Simulation summary

crystal; space group; system; theory; remark; result; experimental value
Cr3Hf2Ta2O12; C2/m; -; DFT (PBE); -; volume 12.2 Å3/atom; -
Li2CoSiO4; Pmn21; double counting: following, kelvin: 600; PBEsol+DMFT at 600 K; -; "magnetic-ion PDOS normalized to the total DOS at the poorer DMFT gap edge (0 when the gap is absent or determined by a wide band) 86 %; DMFT lasting moment m averaged over the Co sites 2.9 μB"; -
K3Mn2O8; R-3m; -; r2SCAN+U; the magnetic order is undecided; "largest local moment 0.49 μB; volume magnetization μ0M 0.06 T; absolute spin polarisation at the Fermi level 100 %; energy by which FM order is favored over the best competing order 2 meV per magnetic atom"; -
LuAlCl6; Pnn2; -; r2SCAN+rVV10; -; magnetization M 0.00 μ_B/atom; -
NaOH; Pnma; -; r2SCAN+rVV10; -; E_f -1.45 eV/atom; NaOH (α, Cmcm): formation enthalpy -426.6 kJ/mol, or -1.474 eV/atom (298 K)
Co4H; I4/mmm; -; DFT (r2SCAN); -; E_f 0.08 eV/atom; -
LiBiTe2; I41/amd; -; r2SCAN+rVV10; -; magnetization M 0.00 μ_B/atom; -
Hf2Zr2Cu; I4/mmm; no spin; DFT (PBE); -; E_f -0.06 eV/atom; -
Cs2PdBr4; Cmce; -; DFT (r2SCAN); -; calculated band gap 1.10 eV; -
Cu2FeGeS4; I-42m; -; DFT (r2SCAN); -; "volumetric mass density 4.33 g/cm^3; formation energy ΔEcp relative to the most competing phases -7 meV/atom; cohesive energy (E_coh) 3.99 eV/atom"; density 4.26 g/cm³ (tetragonal, X-ray density)
ThFe2Si2; I4/mmm; transition: Néel; DFT (r2SCAN); -; "magnetic disordering energy 121 meV per spin; retention of local moment size upon spin disordering 93 %; pressure of the spin-disordered paramagnetic state relative to the magnetically ordered state -0.7 GPa"; -
MoB3P5; P3m1; without spin polarization; DFT (r2SCAN); -; E_f -0.45 eV/atom; -